{"compound": "Au3CuLa2", "space_group": "#25", "system": "Ni substitutional on Au (next to 3 Au), 1 in 12", "method": "DFT-r2SCAN", "lattice parameter along the a axis [Å]": 3.830, "cell length b [Å]": 4.539, "unit cell dimension c [Å]": 8.022, "average of the 3 shortest interatomic distances from the doping site [Å]": 2.600, "change in average atomic volume [%]": -1.210}
{"compound": "PbGeI4", "space_group": "C2/m", "system": "Al substituting for Pb, 25% Al", "method": "r²SCAN+rVV10", "lattice parameter along the a axis [Å]": 14.23, "cell length b [Å]": 4.334, "unit cell dimension c [Å]": 7.550, "average of the 6 shortest interatomic distances from the doping site [Å]": 2.961, "change in average atomic volume [%]": -2.368}
{"compound": "AuPt", "space_group": "#166", "system": "Ni substitutional on Pt, 1 in 16", "method": "DFT-r2SCAN", "lattice parameter along the a axis [Å]": 2.832, "unit cell dimension c [Å]": 14.00, "average of the 12 shortest interatomic distances from the doping site [Å]": 2.806, "change in average atomic volume [%]": -0.746}
{"compound": "HfGe3O8", "space_group": "P2/m", "method": "DFT-r2SCAN", "lattice parameter along the a axis [Å]": 4.511, "cell length b [Å]": 2.964, "unit cell dimension c [Å]": 9.072}
{"compound": "SSb2SeTe", "system": "Ge substitutional on Sb (site 4 of 6) in a sheet, 1 in 18", "method": "DFT-r2SCAN", "remark": "doubtful: the cells may differ in a second way, such as a distortion that only some of them made, so their differences needn't come from the stated change", "lattice parameter along the a axis [Å]": 4.059, "cell length b [Å]": 21.31, "thickness t measured between outermost atomic centres [Å]": 7.550, "average of the 6 shortest interatomic distances from the doping site [Å]": 3.032, "relative change in area per atom [%]": 0.188}
{"compound": "NbSe8W3", "space_group": "#44", "method": "r²SCAN+rVV10", "lattice parameter along the a axis [Å]": 3.343, "cell length b [Å]": 26.02, "unit cell dimension c [Å]": 5.789}
{"compound": "C7GeSi7Sn", "space_group": "#8", "method": "DFT-r2SCAN", "lattice parameter along the a axis [Å]": 10.78, "cell length b [Å]": 3.192, "unit cell dimension c [Å]": 11.33}
{"compound": "CaFeLaO6Sn", "space_group": "#7", "system": "Cl substitutional on O (site 6 of 6), 1 in 24", "method": "DFT-r2SCAN", "remark": "not the ground state", "lattice parameter along the a axis [Å]": 5.608, "cell length b [Å]": 5.763, "unit cell dimension c [Å]": 9.683, "average of the 2 shortest interatomic distances from the doping site [Å]": 2.402, "change in average atomic volume [%]": 3.311}
{"compound": "C6NbSi3Ti2", "space_group": "#156", "system": "Sc substitutional on Ti (site 1 of 2), 1 in 6", "method": "DFT-r2SCAN", "lattice parameter along the a axis [Å]": 3.217, "unit cell dimension c [Å]": 16.16, "average of the 4 shortest interatomic distances from the doping site [Å]": 2.186, "change in average atomic volume [%]": 1.180}
{"compound": "ilmenite-type CdO3Sn", "system": "Au substitutional on Sn, 1 in 8", "method": "DFT-r2SCAN", "lattice parameter along the a axis [Å]": 5.484, "unit cell dimension c [Å]": 15.02, "average of the 6 shortest interatomic distances from the doping site [Å]": 2.114, "change in average atomic volume [%]": 0.193}
{"compound": "Nb3S4", "space_group": "#176", "system": "Pd substitutional on Nb, 1 in 12", "method": "DFT-r2SCAN", "lattice parameter along the a axis [Å]": 9.714, "unit cell dimension c [Å]": 3.409, "average of the 8 shortest interatomic distances from the doping site [Å]": 2.685, "change in average atomic volume [%]": 1.485}
{"compound": "Ba6CuNi", "space_group": "#163", "system": "Au substitutional on Ni, 1 in 4", "method": "DFT-r2SCAN", "lattice parameter along the a axis [Å]": 7.884, "unit cell dimension c [Å]": 15.14, "average of the 6 shortest interatomic distances from the doping site [Å]": 3.266, "change in average atomic volume [%]": 1.317}
{"compound": "D019 Fe3Ga", "space_group": "P63/mmc", "system": "Pd substituting for Fe, 1 in 18", "method": "DFT-r2SCAN", "lattice parameter along the a axis [Å]": 5.185, "unit cell dimension c [Å]": 4.248, "average of the 12 shortest interatomic distances from the doping site [Å]": 2.634, "change in average atomic volume [%]": 1.912}
{"compound": "CsK2O4Os", "space_group": "#119", "method": "DFT-r2SCAN", "lattice parameter along the a axis [Å]": 6.435, "unit cell dimension c [Å]": 7.675}
{"compound": "S3Ti2", "space_group": "#148", "system": "Sn substitutional on Ti (site 2 of 3), 1 in 12", "method": "DFT-r2SCAN", "lattice parameter along the a axis [Å]": 6.098, "unit cell dimension c [Å]": 17.18, "average of the 6 shortest interatomic distances from the doping site [Å]": 2.628, "change in average atomic volume [%]": 4.256}
{"compound": "beta-MgMoO4", "system": "In substitutional on Mg (site 1 of 2), 1 in 4", "method": "DFT-r2SCAN", "lattice parameter along the a axis [Å]": 10.35, "cell length b [Å]": 9.421, "unit cell dimension c [Å]": 7.127, "average of the 6 shortest interatomic distances from the doping site [Å]": 2.141, "change in average atomic volume [%]": 3.221}
{"compound": "CaSn2Zn2", "space_group": "#139", "method": "DFT-r2SCAN", "lattice parameter along the a axis [Å]": 4.524, "unit cell dimension c [Å]": 11.38, "theoretical density [g/cm³]": 5.818, "average nearest-neighbour interatomic distance [Å]": 2.752, "shortest interatomic contact [Å]": 2.367}
{"compound": "InLi2Mg", "space_group": "#225", "system": "Cu substitutional on Li, 1 in 16", "method": "DFT-r2SCAN", "lattice parameter along the a axis [Å]": 6.636, "average of the 8 shortest interatomic distances from the doping site [Å]": 2.806, "change in average atomic volume [%]": -1.691}
{"compound": "MgBe2Zn2S5", "space_group": "R3m", "system": "Al substituting for Zn (site 2 of 2), 1 in 6", "method": "DFT-r2SCAN", "lattice parameter along the a axis [Å]": 3.689, "unit cell dimension c [Å]": 46.04, "average of the 4 shortest interatomic distances from the doping site [Å]": 2.268, "change in average atomic volume [%]": -0.017}
{"compound": "Al4Ga3N7", "space_group": "#160", "system": "P substitutional on N (site 7 of 7), 3.57% P", "method": "DFT-r2SCAN", "lattice parameter along the a axis [Å]": 3.154, "unit cell dimension c [Å]": 54.15, "average of the 4 shortest interatomic distances from the doping site [Å]": 2.163, "change in average atomic volume [%]": 2.506}
{"compound": "I5In4Tl", "space_group": "#71", "method": "DFT-HSE06", "lattice parameter along the a axis [Å]": 4.984, "cell length b [Å]": 7.047, "unit cell dimension c [Å]": 24.92, "theoretical density [g/cm³]": 4.926, "average nearest-neighbour interatomic distance [Å]": 3.517, "shortest interatomic contact [Å]": 3.514}
{"compound": "InLa2Rh2", "space_group": "#127", "system": "Ce substitutional on La, 1 in 12", "method": "DFT-r2SCAN", "lattice parameter along the a axis [Å]": 7.708, "unit cell dimension c [Å]": 3.919, "average of the 6 shortest interatomic distances from the doping site [Å]": 2.854, "change in average atomic volume [%]": -0.547}
{"compound": "TaNb3VN5", "space_group": "P3m1", "method": "DFT-r2SCAN", "lattice parameter along the a axis [Å]": 2.915, "unit cell dimension c [Å]": 14.15}
{"compound": "Fe3O3Se2Sr2", "space_group": "#55", "system": "As substitutional on Se, 1 in 8", "method": "DFT-r2SCAN", "lattice parameter along the a axis [Å]": 7.541, "cell length b [Å]": 10.30, "unit cell dimension c [Å]": 4.070, "average of the 4 shortest interatomic distances from the doping site [Å]": 2.619, "change in average atomic volume [%]": 0.076}
{"compound": "N5Nb4", "space_group": "#87", "system": "Na substitutional on Nb, 25% Na", "method": "DFT-r2SCAN", "lattice parameter along the a axis [Å]": 7.377, "unit cell dimension c [Å]": 4.115, "average of the 6 shortest interatomic distances from the doping site [Å]": 2.383, "change in average atomic volume [%]": 10.54}
{"compound": "Ir3Ti4", "space_group": "#2", "method": "DFT-r2SCAN", "lattice parameter along the a axis [Å]": 5.369, "cell length b [Å]": 6.811, "unit cell dimension c [Å]": 6.873, "theoretical density [g/cm³]": 12.20, "average nearest-neighbour interatomic distance [Å]": 2.636, "shortest interatomic contact [Å]": 2.596}
{"compound": "Cs2KInCl6", "space_group": "Fm-3m", "system": "Cd substituting for In, 1 in 4", "method": "DFT-r2SCAN", "lattice parameter along the a axis [Å]": 10.98, "average of the 6 shortest interatomic distances from the doping site [Å]": 2.564, "change in average atomic volume [%]": 0.218}
{"compound": "AgCuGaInTe4", "space_group": "#82", "method": "DFT-r2SCAN", "lattice parameter along the a axis [Å]": 6.292, "unit cell dimension c [Å]": 12.33}
{"compound": "Ga2Mg6Pt", "space_group": "#189", "system": "Cu substitutional on Pt, 25% Cu", "method": "DFT-r2SCAN", "lattice parameter along the a axis [Å]": 7.719, "unit cell dimension c [Å]": 3.325, "average of the 9 shortest interatomic distances from the doping site [Å]": 2.746, "change in average atomic volume [%]": -0.569}
{"compound": "ZrIrNiAl", "space_group": "F-43m", "method": "DFT-r2SCAN", "lattice parameter along the a axis [Å]": 6.230, "theoretical density [g/cm³]": 10.14, "average nearest-neighbour interatomic distance [Å]": 2.698, "shortest interatomic contact [Å]": 2.698}
{"compound": "O8SiSn6", "space_group": "#119", "system": "Pb substitutional on Sn, 1 in 12", "method": "DFT-r2SCAN", "lattice parameter along the a axis [Å]": 7.377, "unit cell dimension c [Å]": 10.27, "average of the 2 shortest interatomic distances from the doping site [Å]": 2.226, "change in average atomic volume [%]": 0.566}
{"compound": "Ag2AuCa4", "space_group": "#166", "system": "Pt substitutional on Ag, 1 in 8", "method": "DFT-r2SCAN", "lattice parameter along the a axis [Å]": 5.143, "unit cell dimension c [Å]": 25.15, "average of the 8 shortest interatomic distances from the doping site [Å]": 3.032, "change in average atomic volume [%]": -1.500}